Within SevenNet-0 (machine-learned potential), fergusonite lanthanum niobate (-0.8% uniaxial strain along [001]) (remark: doubtful) is found to have an energy relative to the unstrained structure of 0.170 meV/atom and a uniaxial tensile stress (negative in compression) of -0.442 GPa. In3AlN4 [P-43m] (+2% biaxial strain in the (001) plane) was studied in PET-MAD-S 1.6 (machine-learned potential), where its energy relative to the unstrained structure equals 5.914 meV/atom and its ⟨σ∥⟩ (tension positive) equals 3.261 GPa. Ga3NAs2 [I-4m2, #119] (+1% biaxial strain in the (001) plane) was studied in PET-OMat-S (machine-learned potential), where its energy relative to the unstrained structure equals 1.646 meV/atom and its ⟨σ∥⟩ (tension positive) equals 1.370 GPa. L12 Pt3Ag [Pm-3m] (-1.6% uniaxial strain along [001]) was studied in EAM (force field), where its energy relative to the unstrained structure equals 1.608 meV/atom and its uniaxial tensile stress (negative in compression) equals -2.123 GPa. LaZnPO [R-3m] (-4.5% uniaxial strain along [11-20], other dimensions held) was studied in PBEsol, where its energy relative to the unstrained structure equals 22.52 meV/atom and its uniaxial tensile stress (negative in compression) equals -9.245 GPa. AlGa2PAs2 [I-4m2, #119] (+3% uniaxial strain along [100], other dimensions held) was studied in SevenNet-l3i5 (machine-learned potential), where its energy relative to the unstrained structure equals 7.347 meV/atom and its uniaxial tensile stress (negative in compression) equals 3.431 GPa. Within PBEsol, In4AlGaP2As4 [Cm, #8] (+1.5% biaxial strain in the (001) plane, other dimensions held) is found to have an energy relative to the unstrained structure of 5.302 meV/atom and a ⟨σ∥⟩ (tension positive) of 2.127 GPa. Within CHGNet 0.3.0 (machine-learned potential), CaIrO3-type magnesium metagermanate (-0.5% biaxial strain in the (100) plane) is found to have an energy relative to the unstrained structure of 0.507 meV/atom and a ⟨σ∥⟩ (tension positive) of -1.712 GPa. Within OFR2, LaPdGe2Si [I4mm, #107] (+2% biaxial strain in the (100) plane, other dimensions held) (remark: doubtful) is found to have an energy relative to the unstrained structure of 9.702 meV/atom. CsPbInCl6 [P312, #149] (-0.8% uniaxial strain along [11-20]) was studied in PBEsol, where its energy relative to the unstrained structure equals 0.063 meV/atom and its uniaxial tensile stress (negative in compression) equals -0.071 GPa. Within BEEF-vdW, ordered Hg0.25Zn0.5Cd0.25S0.25Se0.75 [Cm, #8] (+1.5% biaxial strain in the (001) plane) is found to have an energy relative to the unstrained structure of 2.205 meV/atom and a ⟨σ∥⟩ (tension positive) of 0.955 GPa. Within PBEsol, ordered In0.6Al0.4P0.4As0.6 [Imm2, #44] (+3% shear strain between [100] and [001]) is found to have an energy relative to the unstrained structure of 3.017 meV/atom and a shear stress of 1.299 GPa. Within r²SCAN, Ag2BiAsO6 [C2, #5] (+1.2% uniaxial strain along [100]) is found to have an energy relative to the unstrained structure of 0.831 meV/atom and a uniaxial tensile stress (negative in compression) of 1.641 GPa. InGaAlN3 [P3m1, #156] (-1% biaxial strain in the (11-20) plane) was studied in SCAN+rVV10, where its energy relative to the unstrained structure equals 3.198 meV/atom and its ⟨σ∥⟩ (tension positive) equals -3.883 GPa. 2H-silicon (-0.5% uniaxial strain along [0001]) was studied in PET-MAD-S 1.6 (machine-learned potential), where its energy relative to the unstrained structure equals 0.263 meV/atom and its uniaxial tensile stress (negative in compression) equals -0.878 GPa. Ti6O [P-31m, #162] (-2% biaxial strain in the (11-20) plane) was studied in SevenNet-l3i5 (machine-learned potential), where its energy relative to the unstrained structure equals 7.633 meV/atom and its ⟨σ∥⟩ (tension positive) equals -3.978 GPa.